Calculated properties

Sc2InAl2N5 (scandium indium aluminum nitride) (I4/mmm, #139), +2% uniaxial strain parallel to [001]
functional: PBEsol
mean transverse strain: -0.488 %

BaZrIn6 (P4/mmm), +2% uniaxial strain along [001]
functional: PBEsol
mean transverse strain: -0.569 %

PtCo3SnS2 (platinum cobalt tin sulfide) (R-3m, #166), -0.8% uniaxial strain parallel to [0001]
functional: PBEsol
mean transverse strain: 0.265 %

NaH6TeO6F (R3, #146), -2.4% uniaxial strain parallel to [0001]
functional: PBE
mean transverse strain: 0.924 %

Zn2SnGeO6 (R3, #146), +3% uniaxial strain parallel to [0001]
functional: PBEsol
mean transverse strain: -0.717 %

TlSbPF (R3m, #160), -0.75% uniaxial strain parallel to [1-100]
functional: rev-vdW-DF2
mean transverse strain: 0.382 %

wurtzite GaN (P63mc), -1% uniaxial strain along [1-100]
functional: PBEsol
mean transverse strain: 0.246 %

TaO2F (P4/mmm), -0.75% uniaxial strain along [110]
functional: PBEsol
mean transverse strain: 0.262 %

In2GaP3 (indium gallium phosphide) (P3m1, #156), -0.75% uniaxial strain parallel to [0001]
functional: PBEsol
mean transverse strain: 0.179 %

GaAlO3 (gallium aluminum oxide) (R-3, #148), +1.2% uniaxial strain parallel to [0001]
functional: PBE
mean transverse strain: -0.236 %

Fe2O3 (R-3c), -2% uniaxial strain along [0001]
functional: PBE
mean transverse strain: 0.746 %

intermetallic IrCu7 (P4/mmm, #123), +1.5% uniaxial strain parallel to [110]
functional: PBEsol
mean transverse strain: -0.548 %